Computed values

At the PBE0-D3(BJ) on r2SCAN+rVV10 geometries level, the reaction Ge-S + H2 → Ge-H + H-S of one molecule with one Ge-S bond in a-GeS2 (reaction at the bond whose TS lies lowest of those examined) (remark: barely checked against measurements; a learned potential made the glass; probably about 0.2 eV too low, to judge by coupled cluster on molecules; a higher saddle may lie on the way) shows an energy barrier relative to the most stable pre-reaction complex at the bond of 0.64 eV. According to HSE06-D3(BJ)//r2SCAN+rVV10, the ligand transfer F* + SOCl2 → Cl* + SOFCl, which hands Cl to a top Li atom (originally bonded to 5 F) on LiF(100) (1.18 nm² cell) (remark: r2SCAN+rVV10 missed its lab check on barriers; a lower path may exist) has an E_a from the adsorbed state of 1.19 eV, a transition-state energy relative to the separated reactants of 0.62 eV, a reverse barrier from the adsorbed products of 1.05 eV and a highest overall barrier between any state and a later state, with the desorption step counted of 1.19 eV. According to r2SCAN+rVV10, the reaction GaCl3(g) + H* → GaCl2* + HCl(g) (exchange with a surface group; the two bonds swap partners) at a surface Ge atom on Ge(111) surface with H termination (cell cross-section 1.25 nm² parallel to the surface) (remark: not checked against measurements) has an E_a from the adsorbed state of 1.17 eV, a transition-state energy relative to the separated reactants of 0.50 eV and a reverse barrier from the adsorbed products of 0.82 eV. According to HSE06-D3(BJ)//r2SCAN+rVV10, the etch step *AlF + HF(g) → *AlF-F + H (on 1 O) (HF splitting its H-F bond; once the site has reacted with 1 HF) on Al2O3 (amorphous, clean surface) (at a site with one Al that starts bonded to F at 1.66, O at 1.71, O at 1.79 and O at 1.83 Å, 1.11 nm² cell) (remark: not checked against measurements; one patch of a glass that a learned potential made) has an E_a (from the adsorbed state) of 0.27 eV, a transition-state energy relative to the separated reactants of -0.58 eV and an activation energy of the reverse reaction of 0.52 eV. At the HSE06-D3(BJ)//r2SCAN+rVV10 with a ωB97M-V cluster correction level, the reaction O-Mg(C5H5)* + H2 → O-MgH* + CpH (co-reactant's ligand exchange; following O-H* + MgCp2 → O-Mg(C5H5)* + CpH; the grafted Mg is bonded to one O and one OH of the surface) on hydroxylated α-cristobalite SiO2(101) (single silanols, 4.9 OH/nm²) (calculated in a cell of 1.63 square nanometers) (remark: r2SCAN+rVV10 missed its lab check on barriers) shows an activation energy E_a measured from the adsorbed state of 1.32 eV, a transition-state energy relative to the separated reactants of 1.25 eV, a reverse barrier from the adsorbed products of 0.71 eV and an overall barrier height including desorption, max(E_j − E_i) over all states i and later states j of 1.32 eV. According to rev-vdW-DF2//r2SCAN+rVV10, the reaction NH3(g) → NH2* + H* (dissociative adsorption; NH2 goes to the In atom and H to the N atom) at two bonded surface atoms (bare In and bare N) on clean (11-20) surface of InN (cell cross-section 1.40 nm² parallel to the surface) (remark: r2SCAN+rVV10 missed its lab check on barriers) has an E_a from the adsorbed state of 1.20 eV, a transition-state energy relative to the separated reactants of -0.21 eV and a reverse reaction barrier of 0.98 eV. At the HSE06-D3(BJ)//r2SCAN+rVV10 level, the reaction O-H* + SiH(NMe2)3 → O-SiH(NMe2)2* + HNMe2 (first ligand exchange) on hydroxylated monoclinic HfO2(-111), with 2.3 terminal OH, 2.3 bridging OH and 2.3 H2O per nm² (1.31 nm² cell) (remark: r2SCAN+rVV10 missed its lab check on barriers) shows an E_a from the adsorbed state of 0.68 eV, a transition-state energy relative to the separated reactants of -0.33 eV, a reverse barrier from the adsorbed products of 1.40 eV and an energetic span δE, max(E_j − E_i) with state j after state i, desorption included of 0.68 eV. According to HSE06-D3(BJ)//r2SCAN+rVV10 with a ωB97M-V cluster correction, the reaction F* + H* → HF(g) (recombinative desorption) at two bonded surface atoms (Ge-F and Sn-H) on H/Ge(110) surface, H-covered everywhere but the reaction site (cell cross-section 1.36 nm² parallel to the surface) (remark: r2SCAN+rVV10 missed its lab check on barriers) has an activation barrier of 2.22 eV and a reverse barrier from the adsorbed products of 1.14 eV. According to r2SCAN+rVV10, the reaction Bi(CH3)3(g) → Bi(CH3)2* + CH3* (dissociative adsorption) at the two atoms of one dimer (bare As and bare As) on clean GaAs(001)-c(4×4)β (the dimer is the middle one of its block, 1.28 nm² cell) (remark: this method missed its lab check on barriers) has an E_a from the adsorbed state of 1.91 eV, a transition-state energy relative to the separated reactants of 1.48 eV, a reverse reaction barrier of 2.37 eV and an overall energy barrier (largest rise from any state to a later one) of 1.91 eV. At the rev-vdW-DF2//r2SCAN+rVV10 level, the reaction SiH4(g) → SiH3* + H* (dissociative adsorption) at two top atoms that face each other across a trough (bare Si and bare Si) on H/Si(110) surface, H-covered everywhere but the reaction site (cell cross-section 1.25 nm² parallel to the surface) (remark: r2SCAN+rVV10 missed its lab check on barriers; a barrierless path may exist) shows an E_a from the adsorbed state of 0.05 eV, a transition-state energy relative to the separated reactants of -0.13 eV, a reverse reaction barrier of 2.21 eV and an overall energy barrier (largest rise from any state to a later one) of 0.05 eV. At the r2SCAN+rVV10 level, the reaction O-H* + Ti(NMe2)4 → O-Ti(NMe2)3* + HNMe2 (first ligand exchange) on GaN(0001), with OH on three in four of the top Ga atoms and H2O on the rest (cell cross-section 1.05 nm² parallel to the surface) (remark: this method missed its lab check on barriers; a higher saddle may lie on the way; other bonds change too; the polar slab has an unscreened field; the saddle covers only a later part of the step; the saddle may be that of another motion) shows a barrier height with respect to the start of the path of 0.03 eV and a transition-state energy relative to the separated reactants of -1.10 eV. According to HSE06-D3(BJ)//r2SCAN+rVV10 with a ωB97M-V cluster correction, the etch step (*Ge)(*Si)(*SiH)GeH + H2O(g) → (*Ge)(*SiH)GeH(OH) + *SiH (H2O breaking the Ge-Si back bond) on dimerized Si0.5Ge0.5(100)-(2×1) with all dimer atoms singly capped by hydrogen (Ge with H at 1.54 Å, Si at 2.40 and 2.46 Å and Ge at 2.44 Å in the initial state, 2.40 Å bond ruptured, 1.22 nm² per cell) (remark: r2SCAN+rVV10 missed its lab check on barriers; one random arrangement of the alloy) has an E_a (from the adsorbed state) of 2.02 eV, a transition-state energy relative to the separated reactants of 1.77 eV, an activation energy of the reverse reaction of 1.14 eV and an overall energy barrier (largest rise from any state to a later one) of 2.02 eV. At the RPBE//r2SCAN+rVV10 level, the etch step (*N)2(*NH)SiF + HF(g) + HF(g) → (*N)(*NH)SiF2 + *NH + HF(g) (HF breaking the Si-N back bond (to *N), with a second HF as the proton's relay) on amorphous Si3N4 with 4.3 F and 4.3 NH per nm² (at the Si that starts bonded to F at 1.59, N at 1.69, N at 1.80 and N at 1.84 Å, whose 1.80 Å bond breaks, 1.16 nm² cell) (remark: r2SCAN+rVV10 missed its lab check on barriers; its edge-sharing tetrahedra may be unusually reactive; one patch of a glass that a learned potential made; one site of one small amorphous model; the surface is metastable, as it has a lower form) shows an E_a (from the adsorbed state) of 1.51 eV, a transition-state energy relative to the separated reactants of 0.94 eV and a reverse barrier from the adsorbed products of 0.90 eV. According to rev-vdW-DF2//r2SCAN+rVV10, the ligand transfer F* + SnCl4 → Cl* + SnFCl3, which hands Cl to the added Al atom (originally bonded to 5 F) on α-AlF3(01-12) + 1 AlF3 (simulation cell with a 1.92 nm² cross-section parallel to the surface) (remark: r2SCAN+rVV10 missed its lab check on barriers; a lower path may exist) has an E_a from the adsorbed state of 1.69 eV, a transition-state energy relative to the separated reactants of 0.57 eV, a reverse barrier from the adsorbed products of 1.55 eV and a highest overall barrier between any state and a later state, with the desorption step counted of 1.77 eV. According to r2SCAN+rVV10, the reaction OH* + H2S → SH* + H2O (surface group's replacement) on hydroxylated beta-Ga2O3 (010) surface with 5.8 terminal and 5.8 bridging OH groups per square nanometre (cell cross-section 1.37 nm² parallel to the surface) (remark: not checked against measurements; the barrier may be largely the molecule's release from another site) has an E_a from the adsorbed state of 0.36 eV, a transition-state energy relative to the separated reactants of -0.25 eV, a reverse barrier from the adsorbed products of 0.44 eV and an energetic span δE, max(E_j − E_i) with state j after state i, desorption included of 0.54 eV. At the HSE06-D3(BJ)//r2SCAN+rVV10 level, the reaction N2H4 → NHNH2* + H* (dissociative adsorption) on bare AlN(10-10) facet (cell cross-section 0.93 nm² parallel to the surface) (remark: r2SCAN+rVV10 missed its lab check on barriers) shows an E_a from the adsorbed state of 0.09 eV, a transition-state energy relative to the separated reactants of -2.56 eV and a reverse reaction barrier of 0.74 eV.